First-principles data

| Formula | Space group | Case | Method | Remark | Result | observed |
|---|---|---|---|---|---|---|
| Mn2Fe2Co | C2/m | - | DFT (PBEsol) | - | minimum distance between any two atoms 2.382 Å | - |
| Rb2SbCl6(111) surface | Fm-3m | film thickness 17.5 Å | DFT (PBE) | - | DOS within ~0.2 eV of EF 0.365 states/eV per atom | - |
| ordered Sn0.25Si0.25Ge0.5 | I-42d | neutral vacancy on the silicon sublattice (VSi), (001) biaxial strain ε = -3%, 32-atom cell, relative to the pure elements | DFT (PBE) | doubtful: it includes the strain energy of another functional's geometry | E_form 1.03 eV | - |
| TiAl3 | - | (100) film, about 10 Å thick, with Ag for the outermost Al | DFT (PBE) | - | workfunction 4.09 eV | - |
| SnGe2SiO8 | C2 | - | MACE-MPA-0 (machine-learned potential) | - | cell volume per atom 16.9 Å^3/atom | - |
| MoCrAl | I4mm | - | DFT (PBE) | doubtful | elastic stiffness c13 132.1 GPa; elastic stiffness c33 261.7 GPa; elastic stiffness c44 74.79 GPa; Poisson's ratio νH in the Hill approximation 0.303; longitudinal wave velocity of the polycrystalline aggregate 6.572 km s⁻¹; vt (polycrystal) 3.491 km s⁻¹ | - |
| InGaSb2 | P3m1 | (11-20) surface, 6.7 Å film | AM05 | - | electron affinity χ 4.19 eV | - |
| Cd2PI | R3m | - | PET-MAD-S 1.6 (machine-learned potential) | - | elastic stiffness c44 5.13 GPa | - |
| diamond cubic Si(110) surface | Fd-3m | slab thickness 13.6 Å, H-passivated | DFT (PBE) | - | valence band maximum below the vacuum level 4.67 eV | - |
| Y2C2IBr | Cm | sheet, 1 layer | DFT-LDA | doubtful: it includes the strain energy of another functional's geometry | ΔHf -1.18 eV/atom | - |
| YScInN3 | C2/m | - | r2SCAN meta-GGA | - | unit-cell parameter a 10.39 Å; unit cell dimension b 4.736 Å; lattice constant c 6.671 Å; D_calc 6.200 g cm⁻³; average distance from each atom to its closest neighbor 2.286 Å; conventional unit cell angle β 108.5 ° | - |
| ordered WS1.5Te0.5 | P3m1 | substitutional phosphorus on the sulfur site (PS) (site 3 of 3), 1/12 substitution | rev-vdW-DF2 | - | substitutional energy 1.51 eV | - |
| Li3NbS4 | P-43m | substitutional arsenic on the sulfur site (AsS), 1/16 substitution | revPBE | - | total spin magnetic moment of the cell 1 μB; maximum local spin moment 0.614 μB | - |
| Hf2N2O | C2/c | - | r2SCAN meta-GGA | - | minimum distance between any two atoms 2.063 Å | - |
| SiO2 | P1 | substitutional gallium on the silicon site (GaSi) (site 1 of 4), 1/8 substitution | DFT (PBE) | - | theoretical largest energy gap near the Fermi level 5.131 eV; theoretical energy of the lowest unoccupied state relative to the highest occupied state 0.092 eV | undoped SiO2 (hexagonal, P3121): band gap 8.9 eV (direct) |
| IrTe2 | - | (100) slab, around 10 Å in thickness | WC | - | DOS within ~0.2 eV of EF 0.522 states/eV per atom | - |
| rock-salt AlN(001) surface | - | film thickness 4.0 Å | DFT (PBE) | - | electron affinity χ 1.75 eV | AlN (wurtzite, P63mc): electron affinity 1.9 eV (298 K) |
| InGaN2 | Pmc21 | (010) surface, 5.8 Å film | HSE06@PBE | - | valence band maximum below the vacuum level 5.99 eV | - |
| SrLaCuO4 | I4mm | neutral La vacancy, 35-atom cell | DFT (PBE) | - | DOS within ~0.4 eV of EF 0.315 states/eV per atom | - |
| Cs3ScV2O8 | P-3m1 | - | CHGNet 0.3.0 (machine-learned potential) | - | elastic stiffness c44 10.83 GPa; Poisson's ratio νH in the Hill approximation 0.318; longitudinal wave velocity of the polycrystalline aggregate 3.783 km s⁻¹; vt (polycrystal) 1.956 km s⁻¹; elastic-constant Debye temperature TD 245.0 K | - |
| TaNbCN | Cm | (010) surface, 7.5 Å film | r2SCAN meta-GGA | - | DOS within ~0.2 eV of EF 0.639 states/eV per atom | - |
| Ba2CaOsO6 | Fm-3m | N substituting for O, 8.33% N | DFT (PBE) | - | unit-cell parameter a 8.458 Å; average nearest-neighbor distance at the doped site 1.749 Å; atomic volume change ΔΩ/Ω0 0.599 % | - |
| ordered NbAs0.5P0.5(010) surface | Imm2 | film thickness 3.4 Å | optB88-vdW | - | surface formation energy 1.91 J m-2 | - |
| TiMnGa2(110) surface | Pmmm | film thickness 6.6 Å | DFT-LDA | - | workfunction 4.48 eV | - |